First-principles data

BEEF-vdW run on cubic UCoSb (F-43m) (remark: doubtful) finished: Debye temperature from elastic constants = 242.1 K
r2SCAN meta-GGA run on trigonal Nb4CoPtAl6 (P-3m1) finished: lattice constant a = 5.155 Å, lattice constant c = 7.876 Å, density = 7.214 g/cc, mean nearest-neighbor separation = 2.561 Å, d_min(Al–first shell) = 2.421 Å, longest center-to-vertex distance in the Al coordination polyhedron = 2.984 Å
r²SCAN+D3(BJ) run on Ti2Pt3S4Se6 (P3m1), at 2 GPa finished: lattice constant a = 3.592 Å, lattice constant c = 26.43 Å, density = 7.212 g/cc, mean nearest-neighbor separation = 2.464 Å, d_min(Se–first shell) = 2.474 Å, longest center-to-vertex distance in the Se coordination polyhedron = 2.580 Å
r2SCAN meta-GGA run on monoclinic ScOF, under biaxial strain of -1% in the (001) plane finished: strain energy per atom = 2.613 meV/atom, average in-plane normal stress (+ tensile, − compressive) = -3.212 GPa